{"compound": "(010) monoclinic BaRhBi surface", "space_group": "C2/m, monoclinic", "system": "slab: large", "method": "BEEF-vdW, on RPBE's structures", "BEEF-vdW carbon adsorption energy E_ads [eV]": 2.08}
{"compound": "(111) cubic MgPd₆Sb surface", "space_group": "Fm3̄m, cubic", "system": "slab: large", "method": "BEEF-vdW, on RPBE's structures", "BEEF-vdW carbon adsorption energy E_ads [eV]": 2.52, "ΔE_CH₃* (BEEF-vdW) [eV]": 0.81, "BEEF-vdW adsorption energy of C relative to that of CH₃ [eV]": 1.72}
{"compound": "(0001) trigonal TiRhZn surface", "space_group": "P3̄m1, trigonal", "system": "slab: large", "method": "BEEF-vdW, on RPBE's structures", "BEEF-vdW carbon adsorption energy E_ads [eV]": 1.41, "ΔE_CH₃* (BEEF-vdW) [eV]": 0.15, "BEEF-vdW adsorption energy of C relative to that of CH₃ [eV]": 1.26}
{"compound": "NiSb3", "space_group": "Im-3", "system": "(100) surface", "method": "BEEF-vdW, on RPBE's structures", "BEEF-vdW carbon adsorption energy E_ads [eV]": 3.46, "ΔE_CH₃* (BEEF-vdW) [eV]": 0.52, "BEEF-vdW adsorption energy of C relative to that of CH₃ [eV]": 2.94}
{"compound": "(210) orthorhombic LaRhCu surface", "space_group": "Pnma, orthorhombic", "system": "slab: large", "method": "BEEF-vdW, on RPBE's structures", "BEEF-vdW carbon adsorption energy E_ads [eV]": 2.61}
{"compound": "(101̄1) hexagonal SmPtP surface", "space_group": "P6̄m2, hexagonal", "system": "slab: large", "method": "BEEF-vdW, on RPBE's structures", "BEEF-vdW carbon adsorption energy E_ads [eV]": 2.41, "BEEF-vdW oxygen adsorption energy E_ads [eV]": -1.39, "ΔE_C* − ΔE_O* from BEEF-vdW [eV]": 3.804}